r2SCAN gives the N_{O}-N_{O} associate in rhombohedral LaAlO3 (charge state +4, C1 symmetry) (remark: the structure may be metastable in r2SCAN) a bond length N-N (at the defect) of 1.118 Å and a net spin moment of 0 μB.

RPBE at r²SCAN's lattice gives the Si_{Ga}-N_{i} associate in GaN (Cs geometry, charge q = +1) a bond length N-N (at the defect) of 1.353 Å and a bond length Si-N (the shortest at the defect) of 1.705 Å.

r2SCAN predicts that N_{i} in cubic BN (charge state 0, D2 point group, close to D2d) has a bond length N-N (at the defect) of 1.268 Å and a net spin moment of 1 μB.

PBEsol at r²SCAN's lattice predicts that N on O's site next to N on O's site in alpha-Al2O3 (R-3c) (charge +1, C1 symmetry) has a bond length N-N (at the defect) of 1.433 Å.

PBEsol at r²SCAN's lattice predicts that the B_{Al}-N_{i} associate in AlN (Cs geometry, charge q = +3) (remark: the structure may be metastable in r2SCAN) has a bond length N-N (the shortest at the defect) of 1.303 Å and a mean distance from B to 3 N neighbours (for the defect's B) of 1.461 Å.